Calculated properties

CaMg5Ag2 in Immm by PBEsol => K_0 40 GPa